harmonic transition-state theory on r²SCAN+rVV10//rev-vdW-DF2 run on reaction NiCp2* → Ni(Cp)* + (Cp)* on Ni/Si-terminated NiSi(111) precovered with 1.9 (Cp) per nm², surface cell area 1.54 nm² (remark: the same calculation in rev-vdW-DF2 missed its lab check on clean surfaces' barriers; DFT didn't follow the whole path; may be too fast, as any rise to the separated fragments isn't counted) finished: log10 of the forward rate coefficient in s⁻¹ at 200 °C = 1.9, log10 of the forward rate coefficient in s⁻¹ at 300 °C = 3.9, log10 of the forward rate coefficient in s⁻¹ at 400 °C = 5.2
DFT (r2SCAN) run on zirconium disilicide [Cmcm, No. 63], jump of one matrix silicon atom into an adjacent vacant silicon site, diffusion step of 3.48 Å between Si sites, from 4c (closest atom Si, 2.39 Å away) to 4c (closest atom Si, 2.60 Å away), displacement -0.5, 0.2, 0 in lattice coordinates (remark: not checked against measurements) finished: energy barrier Eb = 1.14 eV, energy barrier for the reverse jump = 1.59 eV
RPBE run on H2O on clean Mo(110), molecular adsorbate, areal density 0.89 nm⁻² (remark: at best metastable, as a reacted form is lower in r2SCAN+rVV10) finished: min. d(O–Mo), adsorbate O to surface Mo = 2.40 angstrom
binary-encounter-Bethe (BEB) theory on Hartree-Fock orbitals with an ωB97M-V threshold run on gaseous InHBr, name: bromohydridoindium (remark: not checked against measurements) finished: Maxwell-averaged electron ionisation rate coefficient ⟨σv⟩ at Te = 2 eV = 4.8e-16 m³/s, Maxwell-averaged electron ionisation rate coefficient ⟨σv⟩ at Te = 3 eV = 3.2e-15 m³/s, Maxwell-averaged electron ionisation rate coefficient ⟨σv⟩ at Te = 5 eV = 1.7e-14 m³/s, Maxwell-averaged electron ionisation rate coefficient ⟨σv⟩ at Te = 10 eV = 7.5e-14 m³/s